crystal & system & functional & remark & desorption energy [eV] \\
\hline
otherwise clean GaAs(110) surface & reaction Cl* → Cl(g) (desorption of a radical) at a surface Ga atom, one As neighbor left uncapped, A$_{cell}$ = 1.35 nm² & RPBE//r2SCAN+rVV10 & not checked against measurements & 2.29 \\